DFT results

Q: What does r2SCAN give for Rb3Li2AuF9 (P-3m1)?
A: The net spin moment is 0.0 Bohr magnetons per atom.

Q: What does r2SCAN give for Ca2MgZn7 (P-4m2)?
A: The shear modulus is 19.1 GPa, the Young's modulus E is 51.4 GPa, the Poisson's ratio is 0.35, the ρ is 4.83 g cm⁻³, the modulus of hydrostatic compression is 55.4 GPa and the universal anisotropy index A^U is 1.8.